a-InZnO (In:Zn = 5:1), O atom (bonded to 3 In and 1 Zn; 3.01 Å from the defect) at an O vacancy (charge 0; the missing O was bonded to 3 In; nearest metals In at 1.9 Å, In at 2.5 Å, In at 2.5 Å, In at 3.1 Å and In at 3.3 Å) / DFT (r2SCAN) (remark: not checked against measurements; a learned potential made the glass; it may ionize in a larger cell; with the core hole its sign may differ) / initial-state O 1s core-level shift (CLS) from the mean O binding energy in the defect-free film: 0.47 eV / initial-state ΔBE(O 1s) vs. the same atom without the defect: 0.14 eV
a-GaZnO (Ga:Zn = 1:1), O atom (bonded to 2 Ga and 1 Zn; 2.95 Å from the defect) at an O vacancy holding two H (charge +2; as one H on metal and a hydroxyl; the missing O was bonded to 2 Ga and 2 Zn; nearest metals Ga at 1.8 Å, Zn at 2.6 Å, Zn at 2.9 Å, Ga at 3.0 Å and Zn at 3.1 Å) / DFT (r2SCAN) (remark: not checked against measurements; a learned potential made the glass; without the cell's charged background, about 0.2 eV higher per unit of positive charge; with the core hole its sign may differ) / initial-state O 1s core-level shift (CLS) from the mean O binding energy in the defect-free film: -0.27 eV / initial-state ΔBE(O 1s) vs. the same atom without the defect: -0.32 eV
a-InGaZnO4 (low density, 4.75 g/cc), O atom (bonded to 2 In, 1 Ga and 1 Zn; 2.77 Å from the defect) at an O vacancy (charge +2; the missing O was bonded to 1 In, 1 Ga and 2 Zn; nearest metals Zn at 2.0 Å, Ga at 2.1 Å, Zn at 2.1 Å, In at 2.9 Å and Zn at 3.1 Å) / DFT (r2SCAN) (remark: not checked against measurements; a learned potential made the glass; without the cell's charged background, about 0.2 eV higher per unit of positive charge; with the core hole its sign may differ) / initial-state O 1s core-level shift (CLS) from the mean O binding energy in the defect-free film: 0.17 eV / initial-state ΔBE(O 1s) vs. the same atom without the defect: 0.24 eV
amorphous mixed oxide of indium, gallium and zinc in the atomic proportions 5:1:6, O atom (bonded to 3 In and 1 Zn; to 2 In and 1 Zn without the defect; 2.98 Å from the defect) at interstitial H (charge +1; as a hydroxyl; nearest metals Zn at 2.5 Å, In at 2.6 Å, In at 2.7 Å, In at 3.1 Å and Ga at 3.2 Å) / DFT (r2SCAN) (remark: not checked against measurements; a learned potential made the glass; without the cell's charged background, about 0.2 eV higher per unit of positive charge; with the core hole its sign may differ) / initial-state O 1s core-level shift (CLS) from the mean O binding energy in the defect-free film: 0.15 eV / initial-state ΔBE(O 1s) vs. the same atom without the defect: 0.42 eV
amorphous mixed oxide of indium, gallium and zinc in the atomic proportions 2:1:2, O atom (bonded to 1 Ga and 3 Zn; 2.99 Å from the defect) at an O vacancy holding one H (charge -1; as H on metal; the missing O was bonded to 1 In, 1 Ga and 2 Zn; nearest metals Ga at 1.5 Å, In at 1.9 Å, Zn at 2.2 Å, In at 3.0 Å and In at 3.6 Å) / DFT (r2SCAN) (remark: not checked against measurements; a learned potential made the glass; metals trap two of the electrons, and in HSE06 such forms are almost never as stable as charge +1; without the cell's charged background, about 0.2 eV higher per unit of positive charge; with the core hole its sign may differ) / initial-state O 1s core-level shift (CLS) from the mean O binding energy in the defect-free film: -0.63 eV / initial-state ΔBE(O 1s) vs. the same atom without the defect: -0.19 eV
amorphous mixed oxide of indium, gallium and zinc in the atomic proportions 1:3:6, O atom (bonded to 2 In, 1 Ga and 1 Zn; 2.85 Å from the defect) at interstitial H (charge +1; as a hydroxyl; nearest metals Ga at 2.3 Å, Zn at 2.5 Å, In at 2.6 Å, In at 2.9 Å and Ga at 2.9 Å) / DFT (r2SCAN) (remark: not checked against measurements; a learned potential made the glass; without the cell's charged background, about 0.2 eV higher per unit of positive charge; with the core hole its sign may differ) / initial-state O 1s core-level shift (CLS) from the mean O binding energy in the defect-free film: -0.11 eV / initial-state ΔBE(O 1s) vs. the same atom without the defect: -0.01 eV
non-crystalline In2O3, O atom (bonded to 4 In; 3.17 Å from the defect) at an O vacancy holding two H (charge +2; as one H on metal and a hydroxyl; the missing O was bonded to 4 In; nearest metals In at 2.0 Å, In at 2.3 Å, In at 2.4 Å, In at 3.0 Å and In at 3.7 Å) / DFT (r2SCAN) (remark: not checked against measurements; a learned potential made the glass; without the cell's charged background, about 0.2 eV higher per unit of positive charge; with the core hole its sign may differ) / initial-state O 1s core-level shift (CLS) from the mean O binding energy in the defect-free film: -0.11 eV / initial-state ΔBE(O 1s) vs. the same atom without the defect: -0.02 eV
a-InGaO (In:Ga = 2:1), O atom (bonded to 2 In and 1 Ga; 3.60 Å from the defect) at interstitial H (charge +1; as a hydroxyl; nearest metals Ga at 2.3 Å, Ga at 2.5 Å, In at 2.7 Å, In at 3.1 Å and In at 3.3 Å) / DFT (r2SCAN) (remark: not checked against measurements; a learned potential made the glass; includes a lasting rearrangement of the glass; without the cell's charged background, about 0.2 eV higher per unit of positive charge; with the core hole its sign may differ) / initial-state O 1s core-level shift (CLS) from the mean O binding energy in the defect-free film: -0.33 eV / initial-state ΔBE(O 1s) vs. the same atom without the defect: 0.03 eV